Simulation summary

r2SCAN+rVV10 predicts that the half-Heusler ZrCoBi(110)/zinc-blende AlSb(110) interface has a W_sep of 2.10 J/m2, a minimum distance across the interface d_min of 2.55 angstrom and a potential step due to the interface dipole of -0.195 eV.

r2SCAN+rVV10 predicts that the fcc Pt(100)/hexagonal GaN(10-10) interface (remark: this method failed a lab check: work of separation) has a W_sep of 2.95 J/m2.

r2SCAN+rVV10 predicts that Fm-3m LiBr(100) on P-4m2 Si3Ge(112) [diamond structure (110)], fit 3 has a W_sep of 0.194 J/m2, a minimum distance across the interface d_min of 3.04 angstrom and a potential step due to the interface dipole of -0.225 eV.

r2SCAN+rVV10 predicts that P63/mmc Nb2AlC(10-10) on R-3m BaTiF6(11-20) (remark: this method failed a lab check: work of separation) has a W_sep of 0.455 J/m2.

r2SCAN+rVV10 predicts that the tetragonal SnO2(101)/orthorhombic PbZrO3(011) interface has a W_sep of 1.47 J/m2, a minimum distance across the interface d_min of 2.00 angstrom and a potential step due to the interface dipole of 0.676 eV.

r2SCAN+rVV10 gives the cubic V3Sn(100)/tetragonal SnO2(100) interface (remark: this method failed a lab check: work of separation) a W_sep of 3.94 J/m2.

r2SCAN+rVV10 predicts that the cubic GaSb(110)/hexagonal K3Bi(10-10) interface has a W_sep of 0.432 J/m2, a minimum distance across the interface d_min of 2.96 angstrom and a potential step due to the interface dipole of 2.15 eV.

r2SCAN+rVV10 gives P63mc GaN(10-10) on Cmc21 Zn2PN3(100) a W_sep of 1.46 J/m2, a minimum distance across the interface d_min of 2.00 angstrom and a potential step due to the interface dipole of 0.239 eV.

r2SCAN+rVV10 predicts that the fcc Ni(111)/hexagonal GaN(0001)A interface (remark: this method failed a lab check: work of separation) has a W_sep of 3.46 J/m2.

r2SCAN+rVV10 predicts that the hexagonal PbI2(0001) [4H polytype]/tetragonal K2PdCl4(100) interface, coincidence cell 2 has a W_sep of 0.134 J/m2, a minimum distance across the interface d_min of 3.48 angstrom and a potential step due to the interface dipole of 0.516 eV.

r2SCAN+rVV10 gives the cubic CsF(100)/cubic CsPbF3(100) interface a W_sep of 0.288 J/m2, a minimum distance across the interface d_min of 2.91 angstrom and a potential step due to the interface dipole of -0.347 eV.

r2SCAN+rVV10 gives the TaN(11-20) [P-6m2]/fcc Cu(111) interface a W_sep of 3.14 J/m2, a minimum distance across the interface d_min of 2.03 angstrom and a CPD of -0.401 eV.

r2SCAN+rVV10 predicts that Pm-3m YB6(110) on Fm-3m MgO(100), fit 2 (remark: this method failed a lab check: work of separation) has a W_sep of 1.08 J/m2.

r2SCAN+rVV10 gives the cubic CuBr(110)/cubic SiGe(110) interface a W_sep of 1.17 J/m2, a minimum distance across the interface d_min of 2.20 angstrom and a potential step due to the interface dipole of -0.0301 eV.

r2SCAN+rVV10 gives R-3c Ga2O3(0001) on R-3 ZnGeO3(0001) a W_sep of 2.09 J/m2, a minimum distance across the interface d_min of 2.14 angstrom and a potential step due to the interface dipole of 0.608 eV.

r2SCAN+rVV10 gives the cubic NaF(100)/rock-salt CdO(100) interface a W_sep of 1.16 J/m2, a minimum distance across the interface d_min of 2.33 angstrom and a potential step due to the interface dipole of -0.805 eV.